Simulation summary

With optB86b-vdW, we obtain for rock-salt zirconium(III) nitride(001) [Fm-3m] (11.4 Å thick film) (remark: doubtful: it includes the strain energy of another functional's geometry) a surface energy of 1.8 J/m².
Calculations on ordered Cd0.5Mg0.5O(10-10) [R-3m] (4.5 Å thick film) with MACE-MPA-0 (machine-learned potential) yield a surface energy of 1.3 J/m².
With DFT-PBE, we obtain for Pb6SSe5(010) [C2/m] (13.1 Å thick film) a surface energy of 0.3 J/m².
Calculations on PtNiGe(100) [I-4m2] (3.9 Å thick film) with DFT-PBEsol (remark: doubtful: it includes the strain energy of another functional's geometry) yield a surface energy of 1.7 J/m².
With DFT-PBE, we obtain for TaMo4(010) [Fmmm] (4.5 Å thick film) (remark: doubtful: it includes the strain energy of another functional's geometry) a surface energy of 2.7 J/m².
Calculations on Tl2ZnGeSe4(100) [I-42m] (4.0 Å thick film) with PET-OMAD-S (machine-learned potential) yield a surface energy of 0.2 J/m².
Calculations on yttrium orthoniobate(001) [P2/c] (7.9 Å thick film) with DFT-PBEsol yield a surface energy of 1.0 J/m².
With MACE-MPA-0 (machine-learned potential), we obtain for MgZn5O6(10-10) [P31m] (14.8 Å thick film) a surface energy of 0.9 J/m².
Calculations on the (111) surface of L12 ScIr3 [Pm-3m] (11.2 Å film) with DFT-PBEsol yield a surface energy of 2.3 J/m².
Calculations on the (110) surface of MnCoPtNi [Pmm2] (6.4 Å film) with SevenNet-l3i5 (machine-learned potential) yield a surface energy of 1.7 J/m².
Calculations on beta-disilver telluride(010) (4.4 Å thick film) with SevenNet-l3i5 (machine-learned potential) yield a surface energy of 0.2 J/m².
Calculations on ordered PtGe0.5Si0.5(100) [Pmma] (7.4 Å thick film) with DFT (r2SCAN) yield a surface energy of 0.7 J/m².